Computed values

- dissociation of adsorbed NH into adsorbed H and N on Si-terminated NiSi2(111): harmonic transition-state theory on rev-vdW-DF2 (remark: this method missed its lab check on barriers) lg(k_fwd/s⁻¹) at 200 °C 1.6, lg(k_fwd/s⁻¹) at 300 °C 3.6, lg(k_fwd/s⁻¹) at 400 °C 5.0, log10 k_b (s⁻¹ per site, unit coverages) at 300 °C 8.9
- neutral H atom interacting with a neutral He atom in vacuum, most stable electronic state found, E = 0 for the dissociated atoms: scalar-relativistic LDA (remark: not checked against measurements) interatomic potential at 0.6 Å 5.813 eV, interatomic potential at 0.7 Å 4.099 eV, interatomic potential at 0.8 Å 2.979 eV, interatomic potential at 0.9 Å 2.192 eV, interatomic potential at 1 Å 1.616 eV, interatomic potential at 1.1 Å 1.188 eV
- amorphous multicomponent oxide with In, Ga and Zn cations in a mole ratio of 3:1:2, O atom (bonded to 2 In and 1 Ga; 3.29 Å from the defect) at an O vacancy (charge +2; the missing O was bonded to 1 In, 1 Ga and 2 Zn; nearest metals Zn at 2.6 Å, Zn at 2.9 Å, Ga at 3.1 Å, In at 3.1 Å and In at 3.4 Å): DFT (r2SCAN) (remark: not checked against measurements; a learned potential made the glass; includes a lasting rearrangement of the glass; without the cell's charged background, about 0.2 eV higher per unit of positive charge; with the core hole its sign may differ) initial-state O 1s core-level shift (CLS) from the mean O binding energy in the defect-free film 0.23 eV, initial-state contribution to the O 1s binding energy shift, referenced to the same atom with no defect present -0.20 eV
- an isolated pair of neutral Cl and Ta atoms, lowest electronic state found, head-on collision, by centre-of-mass energy: scalar-relativistic ωB97M-V (remark: not checked against measurements) minimum internuclear distance at a collision energy of 300 eV 0.823 Å, minimum internuclear distance at a collision energy of 1000 eV 0.586 Å, minimum internuclear distance at a collision energy of 3000 eV 0.4155 Å